First-principles data

D1a WNi4 by PBEsol + Boltzmann transport (remark: the same calculation in r2SCAN missed its lab check) → EMFP at 295 K, ∥ a (ρλ product / phonon-limited resistivity) 4.43 nm, electron mean free path λ along c at 295 K, from the ρλ product and the phonon-limited resistivity 4.70 nm, current-weighted average electronic mean free path in the a direction at 295 K 5.08 nm, λ_e along c (current-weighted, T = 295 K) 5.25 nm